Simulation summary

When a pair made of Ca incorporated on the Hf sublattice and Si incorporated on the Hf sublattice in monoclinic HfO2 [P2_1/c] (charge -1, spin 1/2, about C1 symmetry, nucleus: O with 1 Si at 1.83 Å and 2 Hf at 2.12 Å, 2.48 Å from the atom with the most spin) is calculated with r2SCAN on HSE06 geometries (remark: this charge is never the stable one; in a test radical the isotropic part was over 25% off the all-electron value), the isotropic ¹⁷O hyperfine coupling a is -4.35 MHz and the axial ¹⁷O hyperfine coupling b (A∥ = a + 2b) is -4.23 MHz.
When a pair made of Cl incorporated on the O sublattice and Zr incorporated on the Al sublattice in alpha-Al2O3 (charge +1, spin 1/2, about C1 symmetry, nucleus: O with 3 Al at 1.80 to 1.96 Å and 1 Zr at 2.02 Å, 2.02 Å from the atom with the most spin) is calculated with PBEsol on HSE06 geometries, the isotropic ¹⁷O hyperfine coupling a is 1.89 MHz, the axial ¹⁷O hyperfine coupling b (A∥ = a + 2b) is -6.15 MHz, the quadrupole coupling eQVzz/h of ¹⁷O is 2.15 MHz and the net spin on the atom (in its Voronoi cell) is 0.062 electrons.
We ran DD-PBE0 on HSE06 geometries on a pair made of Ca incorporated on the Ga sublattice and Ge incorporated on the Ga sublattice in beta-Ga2O3 [C2/m] (charge +1, spin 1/2, on the Ga site with 4 O at a mean 1.84 Å and the Ga site with 6 O at a mean 2.00 Å, about C1 symmetry, nucleus: O with 2 Ga at 1.91 to 2.07 Å and 1 Ca at 2.31 Å, with the most spin) and found that its isotropic ¹⁷O hyperfine coupling a is -55.2 MHz, its axial ¹⁷O hyperfine coupling b (A∥ = a + 2b) is -128 MHz, its quadrupole coupling eQVzz/h of ¹⁷O is -14.5 MHz and its net spin on the atom (in its Voronoi cell) is 0.868 electrons.
When a pair made of N incorporated on the O sublattice and Si incorporated on the Zr sublattice in monoclinic ZrO2 (charge 0, spin 1/2, on the O site with 4 Zr at a mean 2.21 Å, about C1 symmetry, nucleus: O with 3 Zr at 2.04 to 2.12 Å, 2.64 Å from the atom with the most spin) is calculated with DD-PBE0 on HSE06 geometries (remark: this charge is never the stable one), the isotropic ¹⁷O hyperfine coupling a is -3.11 MHz, the axial ¹⁷O hyperfine coupling b (A∥ = a + 2b) is -1.93 MHz, the quadrupole coupling eQVzz/h of ¹⁷O is -1.17 MHz and the net spin on the atom (in its Voronoi cell) is 0.010 electrons.